Computed values

Q: What does MS2 give for ReW4Si10 in I4/m, No. 87?
A: The mean atomic volume is 13.3 A^3/atom.

Q: What does r2SCAN give for CoTe3 in R-3, No. 148?
A: The incompressibility is 57 GPa.